With DFT-r2SCAN, we obtain for Ti2HfSn (Cmcm) an EPC constant λ of 0.294 and an electron mean free path at 300 K of 5.401 nm.

With DFT-PBEsol, we obtain for ScLaRu2Sn2 (P4mm) an elastic constant C33 of 96.09 GPa, an elastic constant C44 of 6.50 GPa, a Drude plasma energy ħω_p averaged over directions of 2.703 eV, an in-plane Drude plasma frequency of 2.898 eV, an intraband plasma frequency ωp (E ∥ c) of 2.262 eV and a product of resistivity and electron mean free path, averaged over directions of 21.90 10⁻¹⁶ Ω m².